Simulation summary

Calculations on amorphous Ru50Ta50 with one added Pt atom (relaxed from the largest voids, mean over sites) with PBEsol on r2SCAN geometries (remark: the same calculation in r2SCAN missed its lab check; a learned potential made the glass; single hops understate the barrier to diffusion) yield an activation energy of the lowest-barrier elementary jump of 1.46 eV.

With DFT-r2SCAN, we obtain for amorphous W50Si20N30 with one added In atom (relaxed from the largest voids, mean over sites) (remark: this method missed its lab check; a learned potential made the glass; the glass settled further at some sites; other atoms move most in some hops; single hops understate the barrier to diffusion) an activation energy of the lowest-barrier elementary jump of 2.00 eV.

With PBEsol on r2SCAN geometries, we obtain for amorphous Zr41Si11N48 with one added Hf atom (relaxed from the largest voids, mean over sites) (remark: the same calculation in r2SCAN missed its lab check; a learned potential made the glass; single hops understate the barrier to diffusion) an activation energy of the lowest-barrier elementary jump of 1.56 eV.

Calculations on an extra Bi atom in amorphous Hf41Si11N48 (relaxed from the largest voids, mean over sites) with PBEsol on r2SCAN geometries (remark: the same calculation in r2SCAN missed its lab check; a learned potential made the glass; single hops understate the barrier to diffusion) yield an activation energy of the lowest-barrier elementary jump of 1.16 eV and an E_sol at the TS of the minimum-barrier hop (vs. bulk Bi) of 2.76 eV.